gaseous trimethyl(trimethylphosphine)gold (AuMe3(PMe3)), Au atom (bonded to 3 C and P), isolated molecule by r²SCAN+rVV10 => smallest bonded Au–C distance 2.07 Å, length of the longest gold–carbon bond 2.12 Å, d_Au-P 2.32 Å